First-principles data

| Formula | Space group | Theory | Shear modulus μ [GPa] | Tensile modulus [GPa] |
|---|---|---|---|---|
| K4GaNbN4 | Pban, no. 50 | GGA-PBEsol | 19 | 50 |
| MgCdBe2S4 | Pc, no. 7 | r²SCAN | 35 | 91 |
| CoGaS3 | P-3m1, no. 164 | r2SCAN+rVV10 | 32 | 79.3 |
| Sc3WRe5 | R-3m | r²SCAN | 81 | 218 |
| wolframite indium tantalate | - | r²SCAN | 76 | 202 |
| Li3MgZnAl7Sb4Te8 | P1 | r2SCAN+rVV10 | 18 | 47 |
| NaNb9W4Se2 | P4/mmm, no. 123 | r²SCAN | 39 | 107 |
| Zr3NbC4 | R-3m, no. 166 | r²SCAN | 187 | 449 |
| InGa2S4 | Imm2, no. 44 | r2SCAN+rVV10 | 24 | 59 |
| SnSi4 | I4_1/a, no. 88 | r2SCAN+rVV10 | 56 | 138 |
| ScMgCu4 | F-43m | r²SCAN | 56 | 145 |
| NaGdTi16Ge14O48 | R3 | r2SCAN+U+rVV10 | 29 | 74 |
| pyrochlore dysprosium ruthenate | - | r²SCAN | 98 | 254 |
| wurtzite beryllium sulfide | P6_3mc, no. 186 | r²SCAN | 69 | 167 |
| In5Os(BO3)6 | P321, no. 150 | r²SCAN | 78 | 204 |
| PdHf7O16 | C2/c, no. 15 | r²SCAN | 80 | 210 |